First-principles data

formula & system & theory & remark & E$_{vac}$(modified) − E$_{vac}$(unmodified), each relative to the potential deep in the slab [eV] \\
\hline
diamond(100)-(2×1), with one H on each dimer atom, after replacing 15.8 H per nm² by F & A = 1.01 nm² per surface cell & HSE06//r2SCAN+rVV10 & r2SCAN+rVV10 missed its lab check on level shifts & 4.40 \\